DFT-r2SCAN gives ZrRu₂Ge₂ (space group I4/mmm) a DOS near E_F (about ±0.4 eV) of 0.419 states/eV per atom. DFT-PBEsol predicts that rock-salt cadmium telluride (space group Fm-3m) has a DOS near E_F (about ±0.4 eV) of 0.431 states/eV per atom. DFT-r2SCAN gives BaMg3Ag2 (space group P6/mmm) a DOS near E_F (about ±0.4 eV) of 0.556 states/eV per atom. DFT-PBEsol gives NiPtSi (space group P4/nmm) a DOS near E_F (about ±0.4 eV) of 0.174 states/eV per atom. DFT-PBEsol gives Zr2PdPtCu2In2 (space group P-4m2) (1 + 1 superlattice) a DOS near E_F (about ±0.4 eV) of 0.427 states/eV per atom. AM05 gives VIr₃ (space group Pm-3m) a DOS near E_F (about ±0.4 eV) of 0.692 states/eV per atom. DFT-PBEsol gives TiWRu₆Al₄ (space group Pmma) (m/n superlattice, m = 2, n = 2) a DOS near E_F (about ±0.4 eV) of 0.498 states/eV per atom. MS-PBEl predicts that CrFeSiGe (space group P4/nmm) (m/n superlattice, m = 1, n = 1) has a DOS near E_F (about ±0.4 eV) of 0.718 states/eV per atom, a spin polarisation of the electronic states near the Fermi level of -73.20 % and a largest single-site spin moment (m_max) of 1.852 μB. DFT-r2SCAN predicts that Y2Pt2NiPdIn2 (space group P3m1) (2 + 2 superlattice) has a DOS near E_F (about ±0.4 eV) of 0.547 states/eV per atom. DFT-r2SCAN gives VRu2Zn (space group Fm-3m) a DOS near E_F (about ±0.4 eV) of 0.778 states/eV per atom. DFT-r2SCAN predicts that Mn₂FeCo (space group C2/m) (m/n superlattice, m = 2, n = 2) has a DOS near E_F (about ±0.4 eV) of 1.254 states/eV per atom. TM predicts that Mg₂TaPt₃ (space group P4/mmm) has a DOS near E_F (about ±0.4 eV) of 0.415 states/eV per atom. MGGAC gives titanium diselenide (space group R-3m) a DOS near E_F (about ±0.4 eV) of 0.228 states/eV per atom. rSCAN gives ZrTiNi₂Pd₂ (space group Cmmm) (m/n superlattice, m = 1, n = 1) a DOS near E_F (about ±0.4 eV) of 0.712 states/eV per atom. TM gives Nb6InSn (space group Pm-3) (1 + 1 superlattice) (remark: doubtful: the average over energy may be far from the value at the Fermi level itself, and can even change the other way) a DOS near E_F (about ±0.4 eV) of 1.249 states/eV per atom. DFT-r2SCAN gives TaTiRu₂ (space group Pccm) (m/n superlattice, m = 2, n = 2) a DOS near E_F (about ±0.4 eV) of 0.687 states/eV per atom.